Calculated properties

r2SCAN run on cubic FeTa (No. 221), (110)-oriented surface, film 8.6 angstroms in thickness (remark: doubtful: it includes the strain energy of another functional's geometry) finished: γ_surf = 2.80 J m⁻²
HSE06 run on trigonal Ag2SrTe2 (No. 164), (10-11)-oriented surface, film 3.5 angstroms in thickness finished: γ_surf = 0.27 J m⁻²